First-principles data

P63/mmc BN(0001) on Pn-3m Cu2O(110) by r2SCAN+rVV10 with HSE06 band edges -> ΔE_v (BN relative to Cu2O) -2.41 eV, ΔE_c (BN relative to Cu2O) 1.16 eV